First-principles data

We ran r2SCAN+D3(BJ) on a sheet of Sb4SeTe5 in P2/m (3 layers) and found that its conduction-band effective mass is 0.10 m_e.

We ran PBE+D3 on InGaSe2 in R3m and found that its conduction-band effective mass is 0.07 m_e.

We ran r2SCAN+D3(BJ) on In6Ga2Te3Se5 in Pm and found that its conduction-band effective mass is 0.12 m_e.

We ran DFT-PBE on monoclinic Sb3Al3P2As4 in Cm (remark: doubtful: the gap is so narrow that the bands may be inverted) and found that its conduction-band effective mass is 0.20 m_e.